Simulation summary

[r2SCAN+rVV10] coincidence interface of Rh(111) with TiN(001), domain-matched at 16:11 surface unit cells, 4.3° twist, TiN carrying strains of 2.4% and -0.8% (remark: not checked against measurements; an idealized interface): work of cleaving inside the Rh, leaving its interfacial layer attached = 4.60 J/m²